PbMgSnO3 (Pnma), no spin | r²SCAN | K0 31 GPa
LaSeS (P21/c) | r²SCAN+rVV10 | calculated density 5.70 g/cm3 | formation energy with respect to competing phases -17 meV atom⁻¹ | cohesive energy Ec 5.47 eV/atom | electronic density of states at the Fermi level N(EF) 0.02 per eV per atom
cobalt manganite (I41/amd), (0 0 1) surface plane | r²SCAN+U+rVV10 | ionization potential (IP) 5.15 eV
Bi4Ge5IrO18 (Pm) | r²SCAN | K0 52 GPa
Fe2Ga (Pnma) | r²SCAN | largest atomic magnetic moment 2.66 μ_B | Js 1.56 T | absolute value of the spin polarization at EF 14 % | FM stabilisation energy against the most favourable competing order 113 meV per magnetic atom
Zr2AlC MAX phase (P63/mmc), point defect Li_i | r²SCAN | binding energy for single-Li insertion 0.05 eV | voltage on addition of one Li atom 0.05 V | relaxation volume of one Li interstitial 7.0 Å^3 | Δμ_tot of the cell upon incorporation of a single Li atom 0.00 μ_B
Na4WO5 (P-1) | r²SCAN | magnetic moment per atom 0.00 Bohr magnetons per atom
Ga28Al3AsO48 (P1) | r²SCANh | V/N 10.4 Å³/atom
Mg3ZnSe4 (Pmn21) | HSE | theoretical min. direct gap 3.36 eV | bandgap calculated with spin–orbit coupling (SOC) 3.23 eV
Mg6Se5S (C2/m) | r²SCAN | shear modulus G 48 GPa | Young's modulus of elasticity 116 GPa
CaAs2O6 (P-31m), (10-11) surface plane | r²SCAN | E_ads(H2O) on a metal or metalloid ion -1.12 eV | E_ads(CO) on a metal or metalloid ion -0.38 eV | adsorption energy difference (CO minus H2O) at a metal or metalloid cation site 0.74 eV
Zr2Ti3Sn5O15 (Pmm2) | r²SCAN | V/N 13.7 Å³/atom
orthorhombic calcium bismuth tantalate, (1 0 0) surface plane | band alignment in G0W0 (on r²SCAN's bands) | E_vac − E_VBM at the G0W0 level 8.71 eV | G0W0 electron affinity 4.03 eV | one-shot GW hole barrier ΔEv from CdTe for the most stable surface 2.42 eV | lower of the electron and hole barriers from CdTe (G0W0) 0.46 eV | electron injection barrier from CdTe at the most stable face (G0W0) 0.46 eV
Mg15Sn (P-6m2) | r²SCAN | elongation of the Wulff polyhedron 1 | equilibrium crystal shape (ECS) flatness 1.14 | area-averaged γ of the equilibrium crystal shape (ECS) 0.63 J/m² | formation energy ΔEf for a 5 nm crystallite 0.096 eV/atom | sphericity of the Wulff shape 0.93 | contribution of {0001} to the surface area of the equilibrium crystal shape (ECS) 24.5 %
TiCoAs (Pnma) | r²SCAN | calculated density 7.58 g/cm3 | formation energy with respect to competing phases 95 meV atom⁻¹ | cohesive energy Ec 4.84 eV/atom | electronic density of states at the Fermi level N(EF) 0.19 per eV per atom
Y4Mg3Zn (P4/mmm), (1 1 0) surface plane | r²SCAN+rVV10 | electron work function 3.67 eV
CaMn2P2 (I4/mmm) | r²SCAN | V/N 18.3 Å³/atom
CaSbO3 (P21/c) | r²SCAN | shear modulus G 62 GPa | Young's modulus of elasticity 163 GPa
Y3TaN4 (Cmmm), (010) surface | GGA-PBEsol | surface formation energy 1.31 J/m²
CrB-type HfAl, (1 3 0) surface plane | r²SCAN | electron work function 4.21 eV
Li4Ni3Ti5O16 (Cm) | r²SCAN+U+rVV10 (remark: the magnetic order is undecided) | magnetic moment per atom 0.14 Bohr magnetons per atom
Pb5Ti5O14 (P1) | GGA-PBEsol | magnetic moment per atom 0.00 Bohr magnetons per atom
rhombohedral lanthanum aluminate | HSE | minimum vertical separation between the two lowest conduction bands near the CBM (HSE06, up to 5 eV) 0.00 eV
V2AlN (P63/mmc) | r²SCAN+rVV10 | magnetic moment per atom 0.00 Bohr magnetons per atom